crystal; space group; case; theory; remark; distance from Ge to N (the nearest N among the neighbors of Ge and of its starting site) [Å]; stretching force constant between Ge and N (the nearest N among the neighbors of Ge and of its starting site) [eV/Å²]; distance from Ge to N (the 2nd to 3rd nearest N among the neighbors of Ge and of its starting site) [Å]; stretching force constant between Ge and N (the 2nd to 3rd nearest N among the neighbors of Ge and of its starting site) [eV/Å²]; distance from Ge to N (the 4th nearest N among the neighbors of Ge and of its starting site) [Å]; stretching force constant between Ge and N (the 4th nearest N among the neighbors of Ge and of its starting site) [eV/Å²]
β-Si3N4; P63/m; Ge on Si's site, charge -2, Ge relaxed off the site, like an interstitial beside a vacancy; HSE; its small supercell probably lowers the symmetry; 1.94; 9.4; 2.01; 6.8; 3.46; -0.6